DFT results

monoclinic La3Pt2Ge4(010) surface (C2/m), 6.5 Å thick film by HSE12s => theoretical band-gap energy 0.00 eV
alpha-TiPd(100) surface, 6.8 Å thick film by HSE12s => theoretical band-gap energy 0.00 eV
monoclinic Co3Ir3Cu2Al6 (Pm) by HSE06 hybrid DFT => theoretical band-gap energy 0.00 eV
trigonal CsGeSbBr6 (P312) by HSEsol => theoretical band-gap energy 3.39 eV
HfSeTe (Cm) by r²SCAN+D3(BJ) => theoretical band-gap energy 0.00 eV
tetragonal Li4Al3GaSe8 (I-4m2) by MS-B86bl => theoretical band-gap energy 2.00 eV
Fr2NaFeCl6 (Fm-3m), (110) surface, 14.6 Å film by HSE06 hybrid DFT => theoretical band-gap energy 2.79 eV
orthorhombic NbMoSe3Te (Imm2) by HSE06+D3(BJ) => theoretical band-gap energy 0.00 eV